First-principles data

r2SCANh run on As4Ge2HgMg (I-4, #82), +2.4% uniaxial strain along [001] finished: calculated Eg (direct) = 0.811 eV, strain energy = 2.258 meV atom⁻¹, stress along the uniaxial loading direction (positive for tension) = 1.252 GPa
r2SCAN meta-GGA run on Ba2Nb2O7 (C2/m) finished: calculated Eg (direct) = 4.823 eV
DFT (PBEsol) run on orthorhombic bismuth metasilicate (Cmc21, #36), -1.5% biaxial strain in the (100) plane finished: calculated Eg (direct) = 2.912 eV
DD-RSH-CAM+SOC run on α-magnesium sesquicarbide finished: calculated Eg (direct) = 4.042 eV
HSE06 hybrid DFT run on AgF2Na (P21/m, #11), +2% uniaxial strain along [100], other dimensions held finished: calculated Eg (direct) = 3.212 eV
HSE06 hybrid DFT run on Cd5Se3Te3Zn (P3m1, #156) finished: calculated Eg (direct) = 1.113 eV, harmonic mean of the directional hole effective masses = 0.300 m_e
vdW-DF-C09 run on half-Heusler PdSbSc, +1.5% biaxial strain in the (001) plane, other dimensions held finished: calculated Eg (direct) = 1.081 eV
HSE06 hybrid DFT run on AlIn2N4Sc (R-3m, #166), +3.6% biaxial strain in the (0001) plane finished: calculated Eg (direct) = 2.672 eV
HSE06 hybrid DFT run on As2Ga3Sb (P31m, #157) finished: calculated Eg (direct) = 0.482 eV
rSCAN run on Al2InN4Sc (P-4m2, #115), +1.2% biaxial strain in the (100) plane finished: calculated Eg (direct) = 2.326 eV
DFT-LDA run on In2MgO6Zn2 (R3m, #160), +2% biaxial strain in the (11-20) plane, other dimensions held finished: calculated Eg (direct) = 0.860 eV
r2SCAN+rVV10 run on Ba2InO3F (P4/nmm) finished: calculated Eg (direct) = 3.454 eV